Calculated properties

Sc5Te (P4/mmm), (001) surface by r2SCAN+rVV10 → surface energy 0.71 J/m^2
orthorhombic Ga3O3N (Imm2, #44), (010) face by r2SCAN meta-GGA → surface energy 1.62 J/m^2
rhombohedral RaSr7Al12O24Se2 (R3m, #160), (10-14) face by r2SCAN meta-GGA → surface energy 1.31 J/m^2
monoclinic SrZrSi2O7 (P2_1/c, #14), (011) face by r2SCAN meta-GGA → surface energy 1.15 J/m^2